First-principles data

am-InGaZnO4, Zn atom (bonded to 4 O; 2.36 Å from the defect) at interstitial H (charge -1; as a hydroxyl; nearest metals Zn at 2.4 Å, Zn at 2.4 Å, Zn at 2.4 Å, Zn at 2.9 Å and Zn at 3.0 Å) by r2SCAN (remark: not checked against measurements; a learned potential made the glass; metals trap two of the electrons, and in HSE06 such forms are almost never as stable as charge +1; includes a lasting rearrangement of the glass; without the cell's charged background, about 0.2 eV higher per unit of positive charge; with the core hole its sign may differ) => Zn 1s binding energy shift in the initial-state approximation, relative to the Zn mean in the pristine film -0.31 eV, ΔEB(Zn 1s, initial state) with respect to the same site in the defect-free cell -0.24 eV